Simulation summary

ordered ZnSe0.25S0.75 (No. 215), (210) slab by r2SCAN → surface energy 0.87 J/m2